First-principles data

compound  space group  method  result
YBi3O6  R-3  r2SCAN+rVV10  separation between the self-trapped electron level and the bottom of the conduction band 1.97 eV; energy gain on self-trapping of an excess electron 0.59 eV; E<sub>ST</sub> (electron localised on a metal or metalloid) 0.59 eV
tetragonal barium tungstate  -  DFT (r2SCAN)  separation between the self-trapped electron level and the bottom of the conduction band 2.50 eV; energy gain on self-trapping of an excess electron 1.01 eV
MgAl6O10  Cm  DFT (r2SCAN)  separation between the self-trapped electron level and the bottom of the conduction band 1.98 eV; energy gain on self-trapping of an excess electron 0.12 eV
bixbyite yttrium(III) oxide  -  DFT (r2SCAN)  separation between the self-trapped electron level and the bottom of the conduction band 1.62 eV; energy gain on self-trapping of an excess electron 0.40 eV; E<sub>ST</sub> (electron localised on a metal or metalloid) 0.40 eV
Sr<sub>4</sub>Zr<sub>3</sub>TiO<sub>12</sub>  #2  DFT (r2SCAN)  separation between the self-trapped electron level and the bottom of the conduction band 1.01 eV; energy gain on self-trapping of an excess electron 0.29 eV; E<sub>ST</sub> (electron localised on a metal or metalloid) 0.29 eV
LiTa<sub>3</sub>O<sub>8</sub>  #14  DFT (r2SCAN)  separation between the self-trapped electron level and the bottom of the conduction band 0.67 eV; energy gain on self-trapping of an excess electron 0.24 eV
Li<sub>2</sub>Ta<sub>4</sub>O<sub>11</sub>  #167  DFT (r2SCAN)  separation between the self-trapped electron level and the bottom of the conduction band 0.88 eV; energy gain on self-trapping of an excess electron 0.08 eV
K<sub>4</sub>Zr<sub>5</sub>O<sub>12</sub>  #164  DFT (r2SCAN)  separation between the self-trapped electron level and the bottom of the conduction band 1.18 eV; energy gain on self-trapping of an excess electron 0.40 eV; energy level below the CBM of an electron self-trapped on Zr 1.18 eV
LiUNbO<sub>6</sub>  #14  DFT (r2SCAN)  separation between the self-trapped electron level and the bottom of the conduction band 1.29 eV; energy gain on self-trapping of an excess electron 0.55 eV
InVO4  Cmcm  r2SCAN+rVV10  separation between the self-trapped electron level and the bottom of the conduction band 1.40 eV; energy gain on self-trapping of an excess electron 0.48 eV; energy level below the CBM of an electron self-trapped on V 1.40 eV
Lu<sub>2</sub>MoO<sub>6</sub>  #15  DFT (r2SCAN)  separation between the self-trapped electron level and the bottom of the conduction band 1.52 eV; energy gain on self-trapping of an excess electron 0.66 eV
BaW<sub>2</sub>O<sub>6</sub>  #12  DFT (r2SCAN)  separation between the self-trapped electron level and the bottom of the conduction band 1.04 eV; energy gain on self-trapping of an excess electron 0.44 eV; E<sub>ST</sub> (electron localised on a metal or metalloid) 0.44 eV
Sr<sub>3</sub>LaNb<sub>3</sub>O<sub>12</sub>  #146  DFT (r2SCAN)  separation between the self-trapped electron level and the bottom of the conduction band 1.43 eV; energy gain on self-trapping of an excess electron 0.56 eV
sodium hexafluorostannate  #136  DFT (r2SCAN)  separation between the self-trapped electron level and the bottom of the conduction band 3.12 eV; energy gain on self-trapping of an excess electron 1.03 eV; E<sub>ST</sub> (electron localised on a metal or metalloid) 1.03 eV
Sr3Sc4O9  R3  DFT (r2SCAN)  separation between the self-trapped electron level and the bottom of the conduction band 1.52 eV; energy gain on self-trapping of an excess electron 0.51 eV; energy level below the CBM of an electron self-trapped on Sc 1.52 eV
Tl2PbO4  Fd-3m  DFT (r2SCAN)  separation between the self-trapped electron level and the bottom of the conduction band 1.17 eV; energy gain on self-trapping of an excess electron 0.28 eV